Computed values

crystal  symmetry  case  theory  remark  result
trigonal ZrHf$_{3}$C$_{2}$Te$_{2}$  P3m1  -  LDA  doubtful: it includes the strain energy of another functional's geometry  enthalpy of formation -0.96 eV/atom
orthorhombic Al$_{2}$Sr$_{3}$Ge$_{2}$  Immm  -1.5% biaxial strain parallel to (100)  r2SCAN  -  DOS within ~0.2 eV of E$_{F}$ 0.265 states/eV per atom; E$_{strain}$ 4.476 meV/atom; mean in-plane stress σ$_{∥}$ (positive = tensile) -1.620 GPa